Calculated properties

- Cr₈Mo, (101)-cut slab, about 8 Å thick ({310} on the underlying cubic axes): HISS calculated band-gap energy 0.00 eV
- trigonal Cl₆NaRb₂Rh (space group P-3m1, #164): mBEEF calculated band-gap energy 2.51 eV
- monoclinic In₂Te₅ (space group C2/m, #12): HSE06+D3 calculated band-gap energy 1.21 eV
- monoclinic Au₃Ga₂Y (space group C2/m, #12), (110)-oriented surface, 8.5 Å film: DFT (PBEsol) calculated band-gap energy 0.00 eV
- orthorhombic CdKS₄SiTl (space group I222, #23): CAM-B3LYP calculated band-gap energy 6.55 eV
- tetragonal Ir₈Ru (space group I4/mmm, #139), (110)-oriented surface, 11.5 Å film: HSE06 hybrid DFT calculated band-gap energy 0.00 eV
- monoclinic AuNaSe₂ (space group P2₁/c, #14): rMS-RPBEl calculated band-gap energy 1.16 eV
- orthorhombic AsCa₂MgSb (space group Cmc2₁, #36), (100)-oriented surface, 8.8 Å film: HSE06 hybrid DFT calculated band-gap energy 1.20 eV